Calculated properties

| compound | symmetry | system | theory | remark | net magnetic moment μ [μB/atom] |
|---|---|---|---|---|---|
| LaCeAu₂Sb₂Bi₂ | #25 | 1/1 superlattice | r2SCAN | - | 0.10 |
| MgMnMo₂O₈ | #2 | 2/2 superlattice | r2SCAN0 | not the ground state | 0.42 |